First-principles data

With r²SCAN, we obtain for silicon at a Σ7 (321)[-111] symmetrical tilt grain boundary in body-centered cubic tungsten (replacing W, 5.32 solute atoms per nm²) (remark: the solute changed the boundary's structure) a shortest Si-W distance of 2.43 Å, a shortest Si-Si distance of 2.74 Å, a Bader charge of the Si solute of -0.48 e and an expansion normal to the boundary, relative to the clean one of -0.22 Å.